Calculated properties

PBEsol+SOC predicts that MnReSi$_2$Sr$_2$ [P$\bar{4}$m2] has a density of states within about 0.4 eV of the Fermi energy of 0.744 states/eV per atom, a largest local magnetic moment (spin contribution) of 2.728 μ_B and a maximum absolute local orbital moment of 0.121 μ_B. N12 predicts that BaSrSn3O8 [Cm] has a formation energy from the elements of -2.11 eV atom⁻¹. DFT-r2SCAN gives the (100) facet of BaPZn [C2/m] (film 11.4 angstroms in thickness) an EA of 2.84 eV. DFT-r2SCAN predicts that substitutional Al on the Hg site (AlHg) in zincblende mercury selenide (1-in-16 replacement) has a cell length a of 6.172 Å, a ⟨d$_{NN}$⟩ (dopant site, 4-fold coordination) of 2.435 Å and a lattice volume change on a per-atom basis of -0.575 %. DFT-r2SCAN predicts that S substituting for As (site 3 of 5) in In3Al3PAs5 [Pm] (1 in 10) has an energy of substitution of 0.17 eV. DFT-PBEsol gives substitutional B on the O site (BO) in cubic magnesium peroxide (3.12% B doping) a total magnetization of the cell of 1 μ_B and a largest local magnetic moment (spin contribution) of 0.121 μ_B. DFT-HSE06 gives BaKSb [F$\bar{4}$3m] a calculated maximum bandgap in the neighbourhood of the Fermi energy of 1.836 eV and a calculated energy separation between the highest filled and lowest empty states of 1.836 eV. DFT-PBEsol predicts that a neutral Ti monovacancy (VTi) in Al$_3$Co$_4$Ti [I4/mmm] (32-atom supercell, referenced to the pure elements) has an E$_f$ of 3.28 eV. HSE12 gives the (110) surface of HfTa5Mo4 [P4/mmm] (9.1 Å film) a calculated VBM–CBM gap of 0.00 eV. MS-B86bl gives a neutral Mg monovacancy (VMg) in Au$_4$MgSi$_3$Sr$_2$ [P$\bar{4}$m2] (40-site supercell) a density of states within about 0.4 eV of the Fermi energy of 0.366 states/eV per atom. DFT-r2SCAN gives substitutional Fe on the Cr site (FeCr) in AgCrTi$_2$ [P4/mmm] (12.5% Fe doping) a density of states within about 0.4 eV of the Fermi energy of 0.881 states/eV per atom. DFT-r2SCAN gives Ta4Ru2NiPdSn4 [I-4] a formation energy from the elements of -0.29 eV atom⁻¹. DFT (LDA) gives MgLa3Bi5 [P63/mcm] a density of states within about 0.4 eV of the Fermi energy of 0.573 states/eV per atom. MACE-MPA-0 (machine-learned potential) gives Ti4Co3Pd [R-3m] a lowest optical phonon frequency at Γ (imaginary shown as negative) of 71.20 cm⁻¹. DFT-HSE06 predicts that a neutral Au-on-Pd antisite (site 2 of 2) in Pd3Au [I4/mmm] (32-atom cell) has a density of states within about 0.4 eV of the Fermi energy of 0.973 states/eV per atom. DFT-r2SCAN gives VInF3 [Pm-3m] a cell length a of 4.175 Å.